Simulation summary

When Pd9Al2Sn in P-3m1 is calculated with DFT-LDA (remark: doubtful: it includes the strain energy of another functional's geometry), the E_mix (ref. Pd3Sn and Pd3Al, both Pm-3m) is 11.28 meV per atom.